First-principles data

Bi4Se3 in R-3m | DFT-PBEsol | incompressibility: 42 GPa
In<sub>6</sub>As<sub>2</sub>Se<sub>3</sub>S in C2 | PET-MAD-S 1.6 (machine-learned potential) | incompressibility: 57 GPa
SrLiBi in P6<sub>3</sub>/mmc | DFT-PBEsol | incompressibility: 32 GPa
Ru<sub>2</sub>GaAl in P4/mmm | MACE-MPA-0 (machine-learned potential) | incompressibility: 192 GPa
Cs<sub>3</sub>Li<sub>2</sub>Br<sub>5</sub> in Imm2 | PET-OMAD-S (machine-learned potential) | incompressibility: 16 GPa
NaBeBi in P6<sub>3</sub>/mmc | PET-OMat-S+D3(BJ) (machine-learned potential) | incompressibility: 35 GPa
CaScCo2Pb2 in P-3m1 | hybrid DFT (HSE06) | incompressibility: 69 GPa
Sc2RuAl in Fm-3m | DFT (r2SCAN) | incompressibility: 118 GPa
BeCuAgSiS<sub>4</sub> in I-4 | DFT-PBEsol | incompressibility: 87 GPa
Rb<sub>3</sub>SbF<sub>6</sub> in R3 | DFT-PBEsol | incompressibility: 21 GPa
CsLiSnBr2Cl4 in C2 | MACE-MPA-0+D3(BJ) (machine-learned potential) | incompressibility: 11 GPa
CuHg<sub>2</sub>InTe<sub>4</sub> in Cm | MACE-MPA-0 (machine-learned potential) | incompressibility: 37 GPa
Mg<sub>3</sub>Hf<sub>5</sub>ZrN<sub>3</sub> in Cm | PET-OMAD-S (machine-learned potential) | incompressibility: 104 GPa
ZrTi<sub>5</sub>W<sub>2</sub>Zn<sub>4</sub> in I4/mmm | PET-OMat-S (machine-learned potential) | incompressibility: 120 GPa
MgYIr<sub>2</sub>Ga<sub>2</sub> in P-3m1 | DFT-PBEsol | incompressibility: 119 GPa
HfZrSiGeO<sub>8</sub> in I-4m2 | DFT-PBEsol | incompressibility: 216 GPa
PtNiSi<sub>4</sub> in R-3m | PET-OMAD-S (machine-learned potential) | incompressibility: 148 GPa
HfTaAsP in P6<sub>3</sub>mc | PET-OMat-S (machine-learned potential) | incompressibility: 152 GPa
YMoC2 in P63/mmc | PET-MAD-S 1.6 (machine-learned potential) | incompressibility: 212 GPa
Cd<sub>3</sub>Zn<sub>3</sub>S<sub>4</sub>Se<sub>2</sub> in P3m1 | DFT-PBEsol | incompressibility: 64 GPa
Ti5In in P4/mmm | DFT-PBEsol | incompressibility: 111 GPa
Cs<sub>2</sub>NaTaTe<sub>2</sub>Se<sub>2</sub> in C2 | DFT-PBEsol | incompressibility: 13 GPa
Ra<sub>3</sub>BaO<sub>4</sub> in Cmmm | PET-MAD-S 1.6+D3(BJ) (machine-learned potential) | incompressibility: 69 GPa
BaSrS<sub>2</sub>O<sub>6</sub> in R-3 | hybrid DFT (HSE06) | incompressibility: 47 GPa
ZrPtS<sub>4</sub> in Cm | HSE06+D3(BJ) | incompressibility: 51 GPa
MgHg<sub>4</sub>Te<sub>5</sub> in R3m | PET-MAD-S 1.6 (machine-learned potential) | incompressibility: 38 GPa
CsI in Fm-3m | DFT (LDA) | incompressibility: 13 GPa; vs experimental value: CsI (cubic, Pm-3m): bulk modulus 13 GPa (293 K, polycrystal average from single-crystal data)
V<sub>5</sub>Zn in Cmmm | PET-OMAD-S (machine-learned potential) | incompressibility: 160 GPa
InAsO<sub>4</sub> in I-4 | DFT-PBEsol | incompressibility: 15 GPa
BaScB2O6 in R-3 | DFT (r2SCAN) | incompressibility: 85 GPa
K<sub>2</sub>NaVO<sub>8</sub> in I-42m | MACE-MPA-0 (machine-learned potential) (remark: doubtful: it relaxed to a cell whose proportions differ from the given one's by over 8%) | incompressibility: 38 GPa
Na3CuAgAuC6 in Cm | PET-MAD-S 1.6 (machine-learned potential) | incompressibility: 46 GPa